First-principles data

When Zn2MoSiN4 [Pc] is calculated with r²SCAN, the crystal density is 6.23 g/cm^3, the formation energy with respect to competing phases is 54 meV per atom and the cohesive energy Ec is 4.70 eV/atom.
We ran r²SCAN+rVV10 on Sn2Sb2Te5 [P-3m1] and found that its V/N is 32.3 A^3/atom.
We ran r²SCAN+rVV10 on Cu3Sb2 [P3] and found that its E_form is 0.02 eV/atom.
When LaCu3O6 [R-3m] is calculated with r²SCAN, the V/N is 14.1 A^3/atom.